With PBEsol, we obtain for the orthorhombic Cu₂GeSe₃(010) surface (slab thickness = 11.9 Å) an E_vac − EF of 4.86 eV. Calculations on Si₄Ge₃C (P3m1) with SevenNet-l3i5 (machine-learned potential) yield a volume of 18.9 Å³ per atom. Calculations on the CsGaS₂-mC16(001) surface (slab thickness = 5.5 Å) with PBE yield an EA of 2.20 eV. With LDA, we obtain for C15 HfZn₂ a near-Fermi-level density of states (DOS, window half-width ≈ 0.4 eV) of 0.924 states/eV per atom. With PBEsol, we obtain for a (111) film of Ni (about 12 Å thick, with Fe for the outermost Ni) a near-Fermi-level density of states (DOS, window half-width ≈ 0.2 eV) of 1.470 states/eV per atom, a spin polarisation near the Fermi level of -70.06 % and a largest local magnetic moment (spin contribution) of 2.579 Bohr magnetons. With PBEsol, we obtain for the TiSb₂(101) surface (I4/mcm) (slab thickness = 6.5 Å) a near-Fermi-level density of states (DOS, window half-width ≈ 0.2 eV) of 0.632 states/eV per atom. Calculations on the K₂Pb₂PSb(112̄0) surface (P3m1) (slab thickness = 4.4 Å) with PBE yield an E_surf of 0.26 J m-2. Calculations on ordered Sn₀.₅Si₀.₅O₂ (P4̄2₁m) with SCAN (remark: doubtful: it includes the strain energy of another functional's geometry) yield a formation enthalpy of -2.32 eV/atom. Calculations on the point defect S_Se (next to 1 In and 2 Sb) in InSb₃Se₂Te₄ (P1) (site fraction 1/6) with LDA (remark: doubtful: it includes the strain energy of another functional's geometry) yield a ΔE_sub of -0.09 eV. With PBE, we obtain for the point defect Pb_Al in calcite-type AlBO₃ (site fraction 1/8) a total magnetization of the cell of 0.998 Bohr magnetons and a largest local magnetic moment (spin contribution) of 0.314 Bohr magnetons. With PW91, we obtain for the ZrBrCl(100) surface (P4/nmm) (slab thickness = 11.6 Å) a calculated bandgap energy of 0.00 eV. Calculations on NbMoReS6 (Cm) with r²SCAN+D3(BJ)-ATM yield a bulk modulus B0 of 54 GPa. With LDA, we obtain for the LiFeP(100) surface (P4/nmm) (slab thickness = 3.6 Å) (remark: doubtful) a calculated bandgap energy of 0.00 eV. Calculations on YInAsBr₃ (Pmmm) with PBEsol yield a calculated bandgap energy of 0.00 eV. Calculations on a (010)-oriented film of LaYO₃ (ca. 8 Å thick, in the ordered crystal's own setting, outermost La sites occupied by Sc) with LDA yield a calculated minimum direct band gap of 2.979 eV. Calculations on a neutral Ag vacancy in rock-salt AgCl (Fm-3m) (32-atom cell, Ag-rich) with PBE (remark: doubtful: it includes the strain energy of another functional's geometry) yield a defect formation enthalpy ΔHf of 0.25 eV.